Simulation summary

When YRh2NiB [P2/m, monoclinic] is calculated with v2-sregTM, the N(E) within ~0.4 eV of EF is 0.147 states/eV per atom.

We ran PET-OMAD-S (machine-learned potential) on LaPtAlSi2 [I4mm, tetragonal] and found that its stiffness matrix element C44 is 48.78 GPa, its νH is 0.334, its polycrystalline longitudinal sound velocity is 4.628 km/s, its transverse wave speed cT in a polycrystalline solid is 2.310 km/s and its θD from the mean sound velocity is 291.6 K.

When ferrous pyrophosphate [P21/c, monoclinic] is calculated with r²SCAN0 (remark: doubtful), the theoretical max. energy gap near EF is 5.258 eV.

When a neutral vacancy on the Ga sublattice in Mg2AuGaSe4 [I-42m, tetragonal] (32-atom supercell) is calculated with PBEsol+D3 (remark: doubtful), the theoretical max. energy gap near EF is 1.184 eV.

We ran AM05 on Ag5Cu [Amm2, orthorhombic] and found that its N(E) within ~0.4 eV of EF is 0.282 states/eV per atom.

When CoIn5 (100) [I4/mcm, tetragonal] (t_film = 3.5 Å) is calculated with MS-B86bl (remark: doubtful), the N(E) within ~0.4 eV of EF is 0.600 states/eV per atom.

When Pb substituting for In in InGaAl4Sb6 [Pm] (1 in 4) is calculated with DFT (r2SCAN) (remark: doubtful), the ΔE_sub is 1.24 eV.

We ran hybrid DFT (HSE06) on the (100) surface of CsPb2Cl5 [Immm] (6.5 Å film) and found that its γ_surf is 0.19 J/m2.

When Cu3InTiSe4 [P-43m] is calculated with DFT-LDA, the theoretical band-gap energy is 0.99 eV.

When Sr2InSn [Fm-3m, cubic] is calculated with DFT (r2SCAN), the N(E) within ~0.4 eV of EF is 0.556 states/eV per atom.

When a substitutional In impurity at the Mg site in MgY2Rh [P4/mmm, tetragonal] (1 in every 8 substituted) is calculated with optPBE-vdW, the N(E) within ~0.4 eV of EF is 0.762 states/eV per atom.

When VAl12 (001) [Im-3, cubic] (t_film = 3.8 Å) is calculated with hybrid DFT (HSE06), the N(E) within ~0.2 eV of EF is 0.246 states/eV per atom and the largest local spin magnetic moment μ_spin is 2.613 Bohr magnetons.

When a (0001) film of Mg6Ir2Rh (about 8 Å thick (on the ordered crystal's own axes)) is calculated with HISS (remark: doubtful), the workfunction is 3.24 eV.

When a substitutional Sb impurity at the Te site (site 6 of 8) in ordered Cd0.375Zn0.625Te [Cm, monoclinic] (1 in every 24 substituted) is calculated with r²SCAN+D4 (remark: doubtful: the moment doesn't fit the electron count, so bands are partly filled on this k-mesh), the total spin moment per cell is 0.556 Bohr magnetons and the largest local spin magnetic moment μ_spin is 0.111 Bohr magnetons.

When ordered Rb0.8K0.2I [Immm, orthorhombic] is calculated with DD-r²SCANH, the theoretical max. energy gap near EF is 6.564 eV and the theoretical energy of the lowest unoccupied state relative to the highest occupied state is 6.564 eV.

When the (110) surface of Hf2MoPd [P4/mmm] (7.0 Å film) is calculated with MS1 (remark: doubtful: it includes the strain energy of another functional's geometry), the γ_surf is 2.19 J/m2.

When a neutral Hg vacancy (site 1 of 4) in BeHg2Te3 [P3m1] (36-atom cell) is calculated with hybrid DFT (HSE06) (remark: doubtful), the theoretical max. energy gap near EF is 0.554 eV and the total spin moment per cell is 0.000 Bohr magnetons.

When Pb4SnSe5 (100) [C2/m, monoclinic] (t_film = 12.4 Å) is calculated with DFT-LDA, the theoretical minimum direct energy gap is 0.694 eV.

We ran DFT (PBEsol) on IrPdGe (100) [P4/nmm, tetragonal] (t_film = 9.6 Å) and found that its γ_surf is 1.60 J/m2.

We ran HLE17 on ordered Mg0.5Zn0.5Se (100) [Pmn21, orthorhombic] (t_film = 8.2 Å) and found that its conduction band minimum below the vacuum level is 4.22 eV.

When Sc3SeS2 (100) [Immm, orthorhombic] (t_film = 5.5 Å) is calculated with DFT (r2SCAN), the workfunction is 2.82 eV.

When Mg2Rh2Si (100) [P4/mbm, tetragonal] (t_film = 6.1 Å) is calculated with r²SCAN+SOC, the N(E) within ~0.2 eV of EF is 0.620 states/eV per atom.

We ran DFT (PBEsol) on Ag2HgSiS4 [I-42m, tetragonal] and found that its atomic volume is 21.7 Å³/atom.

We ran WC on MgZnGeSiAs4 [I-4] and found that its hole conductivity effective mass (directional harmonic mean) is 0.143 m₀ and its frequency of the highest optical mode at Γ in the computed cell is 376.7 cm^-1.